Calculated properties

Co2Mn3O8 in Pmn21, orthorhombic
functional: r²SCAN+U and PBEsol+U
static dielectric constant: 14.9

GeNi2SbTi2 in I-42d, tetragonal, at T = 600 K
functional: r²SCAN
remark: metallic, and in good metals electrons carry most of the heat; the lattice part leaves out scattering by electrons, so may be too high
κL along a in a single 100 nm grain: 3.6 W/m-K
phonon thermal conductivity in the b direction inside one 100 nm grain: 3.6 W/m-K
single-grain lattice thermal conductivity κl (c axis, 100 nm grain): 3.4 W/m-K

CoGeSc in Pnma, orthorhombic
functional: r²SCAN
dω/dP of the highest-frequency phonon: 4.4 cm-1/GPa
−d ln ω_max/d ln V: 1.70
minimum Grüneisen coefficient of vibrational modes with wavenumbers of at least 50 cm-1: 0.6
bulk modulus (K): 115 GPa

Ba3MgSi2 in Ibam, orthorhombic, at T = 600 K
functional: r²SCAN
median free path of the heat carriers: 12 nm
median speed of heat-carrying phonons: 1.7 km/s
median lifetime of the phonons responsible for heat conduction: 6.7 ps

MgO5Te2 in Pbcn, orthorhombic
functional: r²SCAN
upper limit of the phonon spectrum: 817 1/cm
mean vibrational frequency: 339 1/cm
Debye temp. (from avg. phonon frequency): 650 K
maximum phonon gap: 51 1/cm
zero-point energy (ZPE): 63.0 meV per atom
constant-volume specific heat capacity at 298 K: 0.433 J/(g K)

Ag6PtF12 in R-3
functional: r²SCAN
net spin moment: 0.11 μB/atom

GeI3Tl in Pnma, orthorhombic
functional: r²SCAN+rVV10 and r²SCAN
average longitudinal optical (LO) phonon energy: 14 meV

Sr3ZnCoO6 in C2/c, at 300 K
functional: r²SCAN+U
phonon frequency at 50% of cumulative κ_lat (grain size 100 nm): 75 1/cm
phonon frequency at 90% of cumulative κ_lat (grain size 100 nm): 223 1/cm

S4Ta in C2/c, monoclinic
functional: r²SCAN+rVV10
vibrational free energy at 50 K: 46 meV per atom
vibrational free energy at 100 K: 43 meV per atom
vibrational free energy at 200 K: 29 meV per atom
vibrational free energy at 298 K: 6 meV per atom
vibrational free energy at 600 K: -106 meV per atom
vibrational free energy at 1000 K: -312 meV per atom

AcOCl in P4/nmm
functional: r²SCAN
ε∞: 3.77
ε_ion: 9.49
refractive index: 1.94
double refraction: 0.036
R (below Eg): 0.103
high-frequency polarizability α∞: 7.42 Å³ per formula unit

LaGaF6 in Fm-3m
functional: r²SCAN
remark: has imaginary modes; without LO-TO splitting
highest Γ-point phonon frequency: 626 1/cm

Ca3ZnGe5O14 in P321, electrons
functional: r²SCAN + SOC
thermoelectric power at 300 K and a carrier density of 1e+18 cm⁻³: -374 uV/K
thermoelectric power at 300 K and a carrier density of 1e+19 cm⁻³: -187 uV/K
thermoelectric power at 300 K and a carrier density of 1e+20 cm⁻³: -55 uV/K